Calculated properties

According to r²SCAN, SrNbVO6 in P3 has a mean longitudinal optical phonon energy of 64 meV. At the r²SCAN level, RuAsP in Pmn21 shows a mean longitudinal optical phonon energy of 40 meV. According to r²SCAN+rVV10 and r²SCAN, monoclinic Sr₂SiTe₂S₂ in P2₁/m has a mean longitudinal optical phonon energy of 20 meV. At the r²SCAN level, orthorhombic NaAuO₂ in Cmcm shows a mean longitudinal optical phonon energy of 43 meV. According to r²SCAN+rVV10 and r²SCAN, monoclinic BaAgBiTe₃ in P2₁/m has a mean longitudinal optical phonon energy of 15 meV. At the r²SCAN level, CaP2N4 in Cc shows a mean longitudinal optical phonon energy of 73 meV. At the r²SCAN level, triclinic Hf₇ZrO₁₆ in P1̄ shows a mean longitudinal optical phonon energy of 80 meV. According to r²SCAN, tetragonal BaScSe₂F in P4/mmm has a mean longitudinal optical phonon energy of 33 meV. At the r²SCAN level, tetragonal SrTe₃O₈ in P4₂/m shows a mean longitudinal optical phonon energy of 60 meV. At the r²SCAN+rVV10 and r²SCAN level, trigonal La₆MgGe₂Se₁₄ in P3 shows a mean longitudinal optical phonon energy of 24 meV. According to r²SCAN+rVV10 and r²SCAN, tetragonal BaSr₄Te₅ in I4/mmm has a mean longitudinal optical phonon energy of 20 meV. According to r²SCAN, tetragonal BeZnSn₂As₄ in I4̄ has a mean longitudinal optical phonon energy of 29 meV.